Simulation summary

We ran rev-vdW-DF2 on additional F atom adsorbed on the Si-terminated (110) surface of Mo3Si carrying 8.9 preadsorbed F per nm² (supercell area of 1.35 nm²) (remark: the surface itself rearranges) and found that its shortest bond from adsorbate F to surface Mo is 1.89 Å.